Simulation summary

## Zn5MgO6 in P-3m1
GGA-PBEsol results
remark: without LO-TO splitting
highest zone-center phonon frequency: 592 cm-1

## Mo2WO8 in P-3m1
PBEsol+DMFT results
largest lasting moment of a d shell in the paramagnet: 0.100 μB
largest instantaneous moment of a d shell: 1.592 μB
mass enhancement of the quasiparticles: 1.072

## ordered Cd0.8Zn0.2S0.4Te0.6 in R3m
r²SCAN results
lowest optical phonon at the zone centre (negative if imaginary): 23.22 cm⁻¹

## Ti3TaCN3 in P-6m2
r²SCAN results
remark: doubtful: it includes the strain energy of another functional's geometry
formation energy: -1.39 eV/atom

## SrRh2B2N in I4/mmm
SevenNet-l3i5 (machine-learned potential) results
lowest optical phonon at the zone centre (negative if imaginary): 106.2 cm⁻¹

## CaSe2 in Cmcm
r²SCAN results
density: 4.111 g/cm³
lattice constant a: 5.344 Å
lattice constant b: 11.04 Å
lattice constant c: 5.422 Å

## Ga2SiTe in I-42d, -2% uniaxial strain parallel to [001]
r²SCAN results
volume: 25.6 Å³/atom

## AlIn4AgTe8 in P-42m
optB88-vdW results
formation energy: -0.33 eV/atom

## Pb3Si2C3 in Fmm2
BEEF-vdW results
density of states within about 0.2 eV of the Fermi level: 0.592 states/eV per atom

## ordered SrS0.25Se0.75 in P4/mmm
DD-RSH-CAM results
calculated band gap: 3.84 eV

## TaVSn in Imma
LDA results
volume: 16.8 Å³/atom

## Sn7Pd5 in I4mm, -4.5% uniaxial strain parallel to [100]
GGA-PBEsol results
remark: without LO-TO splitting
highest zone-center phonon frequency: 210 cm-1